Yb$_2$TiB$_2$O$_6$ (C2/m) / r2SCAN+U / average volume per atom 10.9 Å^3/atom
W$_5$Ta$_4$Ti (P4/mmm) / r2SCAN / 450 nm reflectance 48 % / 550 nm reflectance 47 % / 633 nm reflectance 52 % / 650 nm reflectance 53 %
ScLa$_2$CaSe$_4$ (P2/m) / r2SCAN+rVV10 / C11 119 GPa / C12 34.7 GPa / C13 59.2 GPa / C22 118 GPa / C23 60.2 GPa / C33 102 GPa
PdPtAgZn (P4mm) / r2SCAN / mean interband ε″ (800–2500 nm) 13